Simulation summary

We ran HISS on a rhombohedral Ga2In2STe3(11-20) slab (R3m, No. 160) (6.2 Å film) (remark: doubtful: it includes the strain energy of another functional's geometry) and found that its surface energy σ is 0.14 J/m².